Task: estimate the LDA result for CaNb₂Ru₃ (P4/mmm).
Answer: density of states within about 0.4 eV of the Fermi energy 0.676 states/eV per atom

Q: What does r2SCAN+D3(BJ) give for an Y dopant on a Sc site in ScBr₂I (C2/m) (1-in-8 replacement)?
A: The substitution energy is -0.7 eV.

Q: What does LDA give for Sc₂NiAl₄Si₂ (I4/mmm)?
A: The density of states within about 0.2 eV of the Fermi energy is 0.364 states/eV per atom.

Q: What does r2SCAN+SOC give for a Hf dopant on a Ca site (15-fold site) in Ca₃Cu₈Ga₃ (P1̄) (1-in-6 replacement)?
A: The density of states within about 0.4 eV of the Fermi energy is 0.409 states/eV per atom.

Q: What does AM05 give for Ta₂Ni₃Zn (P6₃/mmc) (remark: doubtful: it includes the strain energy of another functional's geometry)?
A: The formation energy from the elements is -0.2 eV atom⁻¹.

Task: estimate the HSE06 result for the (10-10) surface of Rh2Co (P-3m1) (6.8 Å film) (remark: doubtful).
Answer: vacuum work function 4.5 eV

Q: What does AM05 give for Mn₂Rh₃Ge (P3̄m1)?
A: The density of states within about 0.4 eV of the Fermi energy is 0.420 states/eV per atom, the electron spin polarization in an energy window around EF is 38.60 % and the highest spin moment of any atom is 3.587 μB.

Q: What does HISS give for a (010) slab of CdHg₄SeTe₄ (Imm2) (film thickness 9.1 Å)?
A: The electron affinity is 4.1 eV.

Q: What does r2SCAN give for a Rb dopant on a K site in K₂CoS₂ (Ibam) (1-in-12 replacement) (remark: not the ground state)?
A: The substitution energy is 0.0 eV.

Task: estimate the PET-OMAD-S (machine-learned potential) result for a neutral Ge-on-Cu antisite defect (site 2 of 3) in La₂AgCu₄Ge₃ (P4̄m2) (relative to the pure elements, supercell of 30 atoms).
Answer: E_form 0.0 eV

Q: What does SevenNet-0+D3(BJ) (machine-learned potential) give for a Ge dopant on a P site (site 3 of 3) in In₅GaP₃As₃ (Pmm2) (1-in-6 replacement)?
A: The substitution energy is 0.7 eV.

Q: What does PBEsol+U+SOC give for a (112̄0) slab of LiCrSe₂ (R3̄m) (film thickness 7.3 Å)?
A: The magnetic moment is 0.8 μB per atom.